Calculated properties

c-BN, scandium at the boron position | hybrid DFT (HSE06) | single stable charge state of the dopant 0.00 e
InAlP2 [P-4m2], Ga on In's site | hybrid DFT (HSE06) | single stable charge state of the dopant 0.00 e
AlSb [F-43m], interstitial Ar | DD-RSH-CAM (remark: a lower state may be missing; this method missed its lab check) | single stable charge state of the dopant 0.00 e
Al₈SbAs₇ [F4̄3m], scandium at the aluminum position, ordered alloy, 16e, As×4 at 2.48 Å on average | hybrid DFT (HSE06) | single stable charge state of the dopant 0.00 e
α-As₂Se₃, bismuth at the arsenic position, 4e site, 3-fold Se coordination, ⟨d⟩ = 2.43 Å | hybrid DFT (HSE06) | single stable charge state of the dopant 0.00 e
cristobalite-like GeSe₂ [I4̄2d], interstitial lithium | DD-RSH-CAM (remark: the carriers may be the host's own; a lower state may be missing; a further charge may be stable; this method missed its lab check) | single stable charge state of the dopant 1 e
Ga7AlAs8 [F-43m], Gd on Al's site, an ordered alloy | hybrid DFT (HSE06) | single stable charge state of the dopant 0.00 e
GaAlSb2 [P-4m2], Er on Al's site, an ordered alloy | hybrid DFT (HSE06) | single stable charge state of the dopant 0.00 e
Ga3AlP4 [P-43m], interstitial Pd, an ordered alloy | hybrid DFT (HSE06) (remark: a lower state may be missing; a further charge may be stable; this method missed its lab check) | single stable charge state of the dopant 0.00 e
luzonite-type AlGa₃As₄, interstitial argon, ordered phase of the alloy | DD-RSH-CAM (remark: a lower state may be missing; this method missed its lab check) | single stable charge state of the dopant 0.00 e
GaAl3P4 [P-43m], Sc on Al's site, an ordered alloy | hybrid DFT (HSE06) | single stable charge state of the dopant 0.00 e
rhombohedral Bi2Te3 [R-3m], Se on Te's site, on the 3a site with 6 Bi neighbours at a mean 3.27 Å | DD-RSH-CAM (remark: this method missed its lab check) | single stable charge state of the dopant 0.00 e
anatase TiO₂ [I4₁/amd], hafnium at the titanium position | DD-RSH-CAM (remark: a further charge may be stable) | single stable charge state of the dopant 0.00 e
galena (PbS) [Fm-3m], Te on S's site | hybrid DFT (HSE06) (remark: this method missed its lab check) | single stable charge state of the dopant 0.00 e
wurtzite InN [P6₃mc], scandium at the indium position | DD-RSH-CAM (remark: this method missed its lab check) | single stable charge state of the dopant 0.00 e
ferroelectric Ta₂Bi₂SrO₉, barium at the strontium position | hybrid DFT (HSE06) (remark: a further charge may be stable) | single stable charge state of the dopant 0.00 e
BiSbTe₃ [P2/m], aluminum at the antimony position, ordered phase of the alloy | r²SCAN+rVV10 with HSE06 band edges (remark: a further charge may be stable; this method missed its lab check) | single stable charge state of the dopant 0.00 e